Computed values

When N at the O position in a sheet of SnO (tin(II) oxide) (25% N) is calculated with r2SCAN, the density of states within about 0.4 eV of the Fermi level is 0.418 states/eV per atom.
When Zn at the Mg position in cubic Ba2MgPtO6 (Fm-3m, No. 225) (1 in 4) is calculated with HSE06 (remark: doubtful: the cells may be in different spin or electronic states, so their differences needn't come from the stated change), the density of states within about 0.4 eV of the Fermi level is 0.504 states/eV per atom.
We ran r2SCAN on CoNi3Ag2Al6 (I4mm) and found that its density of states within about 0.4 eV of the Fermi level is 0.418 states/eV per atom, its shear modulus (Hill average) is 59.25 GPa, its Young's modulus (Hill average) is 156.3 GPa, its energy of mixing from Co2AgAl3 and Ni2AgAl3 in the P4/mmm structure is 10.02 meV/atom, its Poisson's ratio (Hill average) is 0.319 and its longitudinal speed of sound in a polycrystal is 5.874 km/s.
When rhombohedral Co2AuSn4 (R-3m, No. 166) is calculated with PBEsol, the density of states within about 0.4 eV of the Fermi level is 0.576 states/eV per atom.
We ran r2SCAN on monoclinic Hf15Te11Br (Cm, No. 8) and found that its density of states within about 0.4 eV of the Fermi level is 0.519 states/eV per atom.
We ran r2SCAN on the neutral Ca vacancy (14-fold site) in triclinic Ca3Ni2Ga3 (P-1, No. 2) (32-atom cell) and found that its density of states within about 0.4 eV of the Fermi level is 0.541 states/eV per atom.
When neutral Se on the vanadium site in orthorhombic MoVSe4 (Pmma, No. 51) (24-atom cell) is calculated with rVV10, the density of states within about 0.4 eV of the Fermi level is 0.542 states/eV per atom, the spin polarisation near the Fermi level is 2.33 % and the largest spin moment on one atom is 0.521 μB.
When Pb at the Ga position in monoclinic Zr4GaGe7 (C2, No. 5) (1 in 4) is calculated with PBEsol, the density of states within about 0.4 eV of the Fermi level is 0.239 states/eV per atom.
When Ni at the Pd position in trigonal PdTe2 (palladium ditelluride) (P-3m1, No. 164) (1 in 9) is calculated with HSE06, the density of states within about 0.4 eV of the Fermi level is 0.362 states/eV per atom.
When Zn at the Au position (next to 5 Au and 6 Cu) in orthorhombic Au6Cu5 (Immm, No. 71) (1 in 18) is calculated with r2SCAN, the density of states within about 0.4 eV of the Fermi level is 0.280 states/eV per atom.
We ran HISS on tetragonal ScZr2Fe (P4mm, No. 99) and found that its density of states within about 0.4 eV of the Fermi level is 0.550 states/eV per atom.
When a neutral C interstitial in SrScPt2In (I-4m2) (25-atom cell) is calculated with optB88-vdW, the density of states within about 0.4 eV of the Fermi level is 0.571 states/eV per atom.
We ran r2SCAN on the neutral Ag vacancy in orthorhombic CaAg2 (Imma, No. 74) (24-atom cell) and found that its density of states within about 0.4 eV of the Fermi level is 0.407 states/eV per atom.
We ran PBEsol on a neutral O interstitial in tetragonal HfPt8 (I4/mmm, No. 139) (27-atom cell) and found that its density of states within about 0.4 eV of the Fermi level is 0.884 states/eV per atom.
When As at the Ge position in rhombohedral IrNiGe2Si2 (R-3m, No. 166) (1 in 8) is calculated with HISS, the density of states within about 0.4 eV of the Fermi level is 0.176 states/eV per atom.
When S substituting for N (site 3 of 3) in Ti2HfCN2 (P-3m1) (1 in 16) is calculated with PBEsol, the density of states within about 0.4 eV of the Fermi level is 0.342 states/eV per atom.